crystal; symmetry; system; functional; result
rhombohedral NaInS2; R-3m, #166; -; r2SCAN meta-GGA; E_form -1.11 eV per atom
MgTa3Ru4; Pmmm; (011) surface; r2SCAN meta-GGA; E_vac − EF 3.74 eV
orthorhombic Ta3MnB3; Cmcm, #63; -; r2SCAN+DMFT at 600 K with a fixed double counting, paramagnetic; "calculated paramagnetic-phase band gap from dynamical mean-field theory 0.0 eV; maximum root-mean-square z component of the instantaneous local moment in DMFT 2.00 μ_B; largest long-time local moment (z component, paramagnetic DMFT) 0.70 μ_B"
cubic Ba2SrWO6; Fm-3m, #225; -; r2SCAN meta-GGA; "modulus of elasticity in shear 45.8 GPa; Young modulus 121 GPa"
monoclinic AlP3O9; Cc, #9; -; HSE06 hybrid DFT; calculated direct gap Eg^dir 8.08 eV
SrP; P-62m; -; derived from diffusion Monte Carlo on cohesion (with LDA's fixed nodes) and from the RPA on formation and cohesion (on r2SCAN's orbitals); cohesive-energy deficit in the random-phase approximation (RPA) 0.01 eV per atom
orthorhombic Nb3Co4B7; Cmcm, #63; -; PBEsol+DMFT at 600 K with a fixed double counting; magnetic-ion share of the DMFT DOS at the gap edge where that share is smaller (0 if gapless or if a wide band sets the gap) 0.00 %
hexagonal Nb2FeCo3; P6_3/mmc, #194; -; r2SCAN meta-GGA; calculated Eg 0.00 eV
cubic Sc4Pd7Ge6(110) slab; Im-3m, #229; -; r2SCAN meta-GGA; surface energy per unit area 1.47 J/m²
monoclinic Cu2Ga2Te3S; C2, #5; -; r2SCAN meta-GGA; high-frequency dielectric constant ε∞ (r2SCAN) 10.80
orthorhombic CaPdZn; Pnma, #62; -; r2SCAN meta-GGA; E_form -0.64 eV per atom
orthorhombic CaAlO(BO3); Ccc2, #37; -; diffusion Monte Carlo on cohesion (with LDA's fixed nodes, against r2SCAN); cohesive energy correction ΔE_coh from diffusion quantum Monte Carlo -0.08 eV per atom
orthorhombic CuBSeS; I2_12_12_1, #24; -; r2SCAN meta-GGA; volume 15.4 A^3/atom
Cd2Zn2TeS3; C2; -; r2SCAN+rVV10; magnetic moment per atom 0.00 μ_B/atom
alpha-CsSb(011) slab; -; -; r2SCAN meta-GGA; E_vac − E_VBM 2.10 eV
cubic Ni3CuN; Pm-3m, #221; -; r2SCAN meta-GGA; "modulus of elasticity in shear 81 GPa; Young modulus 216 GPa"